Simulation summary

near-interface N_O plus F in an a-SiO2/a-InGaZnO4 stack, d_int = 6.5 Å (in a-InGaZnO4, from interface #1); TASK (remark: one site in one model; shallow levels aren't counted; includes a wider rearrangement of the stack; its depth differs with its charge); stable charge state at the VBM of amorphous InGaZnO4 4 e; q at EF = E_CBM of amorphous InGaZnO4 -2 e
O vacancy with added N near the amorphous Al2O3/amorphous InGaZnO4 interface, d_int = 1.5 Å (in a-InGaZnO4, from interface #1); r2SCAN (remark: one site in one model; shallow levels aren't counted; the passivant doesn't stay bonded at the defect; the defect moves or rebonds away from this site; a nearby site is lower; a lower state of another sort isn't counted; includes a wider rearrangement of the stack; a more oxidized form may be more stable; its depth differs with its charge); stable charge state at the VBM of amorphous InGaZnO4 5 e